near-interface V_O, SiO₂ on the polar faces of Al₀.₂₅Ga₀.₇₅N, interface 2 between Al₀.₂₅Ga₀.₇₅N (N face, (0001̄)) and amorphous SiO₂, 1.4 Å into the SiO₂, 2 Si nearest neighbours by HSE06 (remark: one site in one model; not converged with the cell's size; this method missed its lab check) → E(+2/0) − EV, with EV of Al₀.₂₅Ga₀.₇₅N 1.98 eV, trap depth below the Al₀.₂₅Ga₀.₇₅N conduction band edge, +2/0 transition 1.74 eV, ε(+2/0) − E_VBM, a-SiO₂ 2.84 eV, E_CBM(a-SiO₂) − ε(+2/0) 4.63 eV
an Al dangling bond (backed by three N) with Si in place of the Al near the interface of Si3N4 on the polar faces of Al0.25Ga0.75N, 0.7 Å into the Al0.25Ga0.75N from interface 1, the metal face, (0001), of Al0.25Ga0.75N against Si3N4 by TASK (remark: one site in one model; the same calculation in HSE06 missed its lab check) → E(+1/0) − EV, with EV of Al₀.₂₅Ga₀.₇₅N 2.30 eV